DFT results

Formula; Space group; Case; Functional; Ru isomer shift relative to Ru metal [mm/s]; eQV_zz(Ru) [mm/s]; Ru-site V_zz [×10²¹ V/m²]; EFG asymmetry parameter η at the Ru site
RuAuZn; P4/nmm; 99Ru Mössbauer effect; r2SCAN meta-GGA; -0.13; -0.05; -0.68; 0.00